Calculated properties

| Compound | Symmetry | Case | Functional | Remark | Result |
|---|---|---|---|---|---|
| bare alpha-Al2O3 (0001) | - | C atom (bonded to 3 H and N; one of 2 alike) of intact adsorbed SiMe3(NMe2), coverage 0.73 per nm² | HSE06 ΔSCF on r2SCAN+rVV10 geometries | not checked against measurements | XPS chemical shift of C 1s with respect to C bonded to 3 H and one N in gaseous (dimethylamino)trimethylsilane -0.09 eV |
| AlN(0001) with NH3 adsorbed on a quarter of the first-layer Al atoms and NH2 on all the others | - | C atom (in C4HF5; bonded to 2 F and C) of reacted hexafluorobutadiene (split into C4HF5 (with H from the slab, on N) and F (with no bond to the surface)), coverage 1.00 per nm² | PBEsol ΔSCF on r2SCAN+rVV10 geometries | not checked against measurements; the slab has an unscreened polarization field; other products may be lower | C 1s core-electron binding energy shift (ΔCEBE) relative to C bound to 2 F and C in an isolated C4F6 molecule -2.77 eV |
| bare RuAl (110) substrate | - | C atom (bonded to H and 2 C, and to Ru of the surface) of intact adsorbed hexafluoroacetylacetone (enol), coverage 1.00 per nm² | RPBE ΔSCF on r2SCAN+rVV10 geometries | not checked against measurements | core-level C 1s binding-energy shift (relative to C bonded to H and 2 C in gaseous Hhfac, after adding the adsorbate-free surface's work function) -2.75 eV |
| bare (111)-oriented copper surface | - | C atom (in C6H6N; bonded to N and 2 C) of the adsorbed product of the step aniline → NHPh* + H* (aniline dissociates at a bond to H), coverage 1.14 per nm² | r2SCAN ΔSCF on r2SCAN+rVV10 geometries | not checked against measurements; the product may have lower forms | core-level C 1s binding-energy shift (relative to C bonded to N and 2 C in gaseous aniline, after adding the adsorbate-free surface's work function) -1.12 eV; initial-state part of the C 1s shift (relative to C bonded to N and 2 C in gaseous aniline, after adding the adsorbate-free surface's work function) 1.56 eV; final-state (screening) part of the C 1s shift (relative to C bonded to N and 2 C in gaseous aniline, after adding the adsorbate-free surface's work function) -2.68 eV |
| bare Mo(110) | - | C atom (in C2H6N; bonded to 3 H and N; one of 4 alike) of reacted Sn(NMe2)4 (split into C4H12N2Sn (on Mo) and 2 × C2H6N (on Mo)), coverage 0.89 per nm² | PBEsol ΔSCF on r2SCAN+rVV10 geometries | not checked against measurements; other products may be lower | ΔBE(C 1s) relative to C bound to 3 H and N in TDMASn vapor after adding the pre-adsorption work function φ -0.85 eV |
| α-cristobalite SiO2(101) slab with single (Q3) silanols at a coverage of 4.9 nm⁻² | - | C atom (in C2H6AlO3; bonded to 3 H and Al) of the adsorbed product of the step O-AlMe2* + O3 → O-AlMe(CH2-OOOH)* (earlier: AlMe3 monomer binds at O-H and loses Me as CH4), coverage 0.61 per nm² | PBEsol ΔSCF on r2SCAN+rVV10 geometries | not checked against measurements; the product may have lower forms | C 1s binding energy shift relative to C bonded to 3 H and Al in gas-phase trimethylaluminum -0.10 eV |
| amorphous HfO2 with 6.7 F per nm² | - | C atom (bonded to 2 C and N) of intact adsorbed aniline, coverage 0.84 per nm² | PBEsol ΔSCF on r2SCAN+rVV10 geometries | not checked against measurements; one small patch, and a learned potential made the glass; the surface is metastable, as it has a lower form | C 1s core-level shift (CLS) referenced to C bonded to N and 2 C atoms in gas-phase PhNH2 0.66 eV |
| (0001) face of wurtzite-structure ZnO after hydroxylation, carrying 5.6 OH bridges per nm² | - | C atom (in C2H6Al; bonded to 3 H and Al; C-Al 2.00 Å) of reacted AlMe2Cl (split into C2H6Al (on O) and Cl (on Zn)), coverage 0.92 per nm² | r2SCAN ΔSCF on r2SCAN+rVV10 geometries | not checked against measurements; the slab has an unscreened polarization field; other products may be lower | C 1s binding energy shift relative to C bonded to 3 H and Al in gas-phase AlMe2Cl -3.29 eV; initial-state part of the C 1s shift (relative to C bonded to 3 H and Al in gaseous AlMe2Cl) -1.77 eV; final-state (screening) part of the C 1s shift (relative to C bonded to 3 H and Al in gaseous AlMe2Cl) -1.52 eV |
| bare GaAs (110) substrate | - | C atom (bonded to 3 H and Si; one of 3 alike) of intact adsorbed SiMe3(NMe2), coverage 0.74 per nm² | r2SCAN ΔSCF on r2SCAN+rVV10 geometries | not checked against measurements | XPS chemical shift of C 1s with respect to C bonded to 3 H and one Si in gaseous (dimethylamino)trimethylsilane -0.12 eV; C 1s XPS binding energy shift due to initial-state effects, relative to C attached to 3 H and Si in N-(trimethylsilyl)dimethylamine (TMSDMA) vapor 1.23 eV; C 1s final-state shift relative to C bonded to 3 H and Si in gas-phase DMATMS -1.35 eV |
| tungstenite (tungsten(IV) sulfide) | P63/mmc, No. 194 | C-on-S substitution neighboring a H interstitial defect, 2H polytype, at the measured lattice, charge -1, atom: C with 1 H at 1.09 Å and 3 W at 2.11 Å, part of the defect | PBEsol ΔSCF on r2SCAN geometries | such values missed their lab check | C 1s core-level shift with respect to C_S in the -2 charge state 1.05 eV |
| bare Ru(0001) | - | C atom (bonded to H and 2 C, and to Ru of the surface; one of 2 alike) of intact adsorbed Mo(C6H6)2, coverage 0.99 per nm² | PBEsol ΔSCF on r2SCAN+rVV10 geometries | not checked against measurements; partly dissociated, with a bond stretched by over 18%; at best metastable, as a reacted form is lower | core-level C 1s binding-energy shift (relative to C bonded to H, 2 C and Mo in gaseous Mo(C6H6)2, after adding the adsorbate-free surface's work function) -0.40 eV |
| SiO2 on polar 4H-SiC surfaces | - | C atom (bonded to 1 H at 1.12 Å and 3 Si at 1.91 to 1.96 Å; bonded to the added H; 0.5 Å into the 4H-SiC from the interface at the C face (000-1) of 4H-SiC) at interstitial H (charge +1; at the interface at the C face (000-1) of 4H-SiC) in a stack | r2SCAN ΔSCF on HSE06 geometries | atoms' shifts narrowly missed their lab check; one small model of the interface | EB(C 1s, with defect) − EB(C 1s, same atom without defect) 1.77 eV |
| bare NiAl (110) substrate | - | C atom (bonded to 3 H and N; C-N 1.44 Å) of intact adsorbed Al(NMe2)3, coverage 1.08 per nm² | r2SCAN ΔSCF on r2SCAN+rVV10 geometries | not checked against measurements; the hole is probably overscreened in this small cell | core-level C 1s binding-energy shift (relative to C bonded to 3 H and N in gaseous Al(NMe2)3, after adding the adsorbate-free surface's work function) -1.18 eV; final-state (screening) part of the C 1s shift (relative to C bonded to 3 H and N in gaseous Al(NMe2)3, after adding the adsorbate-free surface's work function) -1.83 eV |
| hydroxylated bixbyite Y2O3(111), with 3.1 bridging OH per nm² | - | C atom (in C2H5S; bonded to 2 H, C and S) of the adsorbed product of the step OH* + EtSH → SEt* + H2O, coverage 0.52 per nm² | r2SCAN ΔSCF on r2SCAN+rVV10 geometries | not checked against measurements; the product may have lower forms | core-level C 1s binding-energy shift (relative to C bonded to 2 H, C and S in gaseous EtSH) -1.87 eV; initial-state part of the C 1s shift (relative to C bonded to 2 H, C and S in gaseous EtSH) -0.57 eV; final-state (screening) part of the C 1s shift (relative to C bonded to 2 H, C and S in gaseous EtSH) -1.30 eV |
| cubic diamond (carbon) | - | Ti substitutional, charge 0, atom: C with 4 C at 1.53 to 1.58 Å and 1 Ti at 2.54 Å, 2.5 Å from the defect | HSE06 ΔSCF on r2SCAN geometries | such values missed their lab check | C 1s core-level shift relative to the perfect crystal 0.53 eV |
| clean Si(100)-p(2×2) with buckled dimers | - | C atom (bonded to 3 C and N) of intact adsorbed tBuNH2, coverage 0.85 per nm² | HSE06 ΔSCF on r2SCAN+rVV10 geometries | not checked against measurements | core-level C 1s binding-energy shift (relative to C bonded to N and 3 C in gaseous tBuNH2) 0.55 eV |